DFT results

Within DFT (PBEsol), a Br-on-O substitution in trigonal CaAcOsO$_{6}$ in P312, trigonal (substitution level 1/18) is found to have a N(E) within ~0.4 eV of E$_{F}$ of 0.463 states/eV per atom, a spin polarisation in the vicinity of the Fermi level of 39.86 % and a total spin moment m$_{s}$ of the cell of 3.961 Bohr magnetons.

An Al-on-Mo substitution in orthorhombic TaWMo$_{2}$Se$_{8}$ in Imm2, orthorhombic (substitution level 1/4) was studied in r2SCAN+D3(BJ)-ATM (remark: doubtful: the cells may differ in a second way, such as a distortion that only some of them made, so their differences needn't come from the stated change), where its N(E) within ~0.4 eV of E$_{F}$ equals 0.481 states/eV per atom.